First-principles data

## monoclinic LiH3O2 [C2/m, monoclinic]
HSE06+D3 results
mean distance from O to its nearest neighbour: 0.985 Å